DFT results

Compound; System; Theory; ¹³C isotropic hyperfine parameter a_iso [MHz]; b(¹³C) (where A∥ = a + 2b) [MHz]; N↑ − N↓ in the atom's Voronoi cell [electrons]
4H-carborundum; magnesium-magnesium pair (Mg_Si–Mg_Si), 4H polytype, charge -1, spin 3/2, on the hexagonal site of Si and the quasi-cubic site of Si, about C1 symmetry, nucleus: C with 3 Si at 1.85 to 1.87 Å and 1 Mg at 2.17 Å, 3.52 Å from the atom with the most spin; PBEsol on HSE06 geometries; 7.55; 10.6; 0.343